Crystal	Space group	Method	Result
holmium chromate (HoCrO<sub>4</sub>)	I4<sub>1</sub>22	r2SCAN+U	occupation n_5d per Ho atom 1.1; Ho 5d-band center vs. VBM (occupied states) -4.69 eV; occupation n_3d per Cr atom 3.9; Cr 3d-band center vs. VBM (occupied states) -4.98 eV; occupation n_2p per O atom 4.8; O 2p-band center vs. VBM (occupied states) -4.09 eV
C<sub>3</sub>H<sub>5</sub>N<sub>3</sub>O<sub>5</sub>Sr	Ima2	r2SCAN+rVV10	occupation n_1s per H atom 0.4; H 1s-band center vs. VBM (occupied states) -6.88 eV
C<sub>8</sub>H<sub>8</sub>O<sub>4</sub>Zn	P-1	r2SCAN+rVV10	occupation n_2p per O atom 4.8; O 2p-band center vs. VBM (occupied states) -3.56 eV
URa<sub>2</sub>K<sub>3</sub>O<sub>6</sub>	C2/m	r2SCAN+U	occupation n_3p per K atom 5.9; K 3p-band center vs. VBM (occupied states) -14.07 eV; occupation n_6d per U atom 1.7; U 6d-band center vs. VBM (occupied states) -3.36 eV; occupation n_5f per U atom 2.6; U 5f-band center vs. VBM (occupied states) -1.40 eV
CeNa<sub>2</sub>Cl<sub>5</sub>	Cmcm	r2SCAN+U	occupation n_5d per Ce atom 1.5; occupation n_4f per Ce atom 1.2; Ce 4f-band center vs. VBM (occupied states) -0.21 eV; occupation n_3p per Cl atom 5.6; Cl 3p-band center vs. VBM (occupied states) -2.81 eV
barium indate (Ba<sub>2</sub>In<sub>2</sub>O<sub>5</sub>)	C2/c	r²SCAN	occupation n_2p per O atom 5.1; O 2p-band center vs. VBM (occupied states) -1.60 eV
La5Si2Te2	Cmce	r2SCAN+rVV10	occupation n_5d per La atom 2.2; mean energy of the filled lanthanum 5d states measured from the Fermi level -2.03 eV; occupation n_4f per La atom 0.1; mean energy of the filled lanthanum 4f states measured from the Fermi level -1.79 eV; occupation n_3p per Si atom 2.8; mean energy of the filled silicon 3p states measured from the Fermi level -2.06 eV
AlZn<sub>3</sub>Ni<sub>12</sub>	P4/mmm	r²SCAN	occupation n_3d per Ni atom 8.9; mean energy of the filled nickel 3d states measured from the Fermi level -1.91 eV; occupation n_3d per Zn atom 10; mean energy of the filled zinc 3d states measured from the Fermi level -7.26 eV; occupation n_3p per Al atom 2.5; mean energy of the filled aluminum 3p states measured from the Fermi level -4.31 eV